Calculated properties

Ba<sub>4</sub>PdO<sub>6</sub> (R-3c, No. 167), temperature: 900, bands: hse06, doping: 19
functional: Boltzmann transport at a constant relaxation time (r2SCAN's bands fitted to HSE06's, with spin-orbit coupling)
Seebeck coefficient with 10¹⁹ holes per cm³ at 900 K from the bands alone: 505 μV/K
conductivity mass with 10¹⁹ holes per cm³ at 900 K: 2.30 mₑ
complexity factor with 10¹⁹ holes per cm³ at 900 K: 0.6
peak power factor with holes at 900 K for 10 fs: 19.0 μW/(cm K²)
peak power factor with holes at 900 K for 10 fs along the best axis: 35.6 μW/(cm K²)
ratio of the best axis's peak power factor with holes at 900 K to the worst axis's at that doping: 3.3

Dy<sub>4</sub>PdGa<sub>12</sub> (Im-3m, No. 229)
functional: r2SCAN
formation energy: -0.65 eV per atom

Cu3Au-type Pt<sub>3</sub>Sn
functional: r2SCAN+rVV10, calibrated
isomer shift of ¹¹⁹Sn: 1.38 mm/s

YIr<sub>2</sub>P (I4<sub>1</sub>/amd, No. 141)
functional: r2SCAN
volume: 17.2 Å³ per atom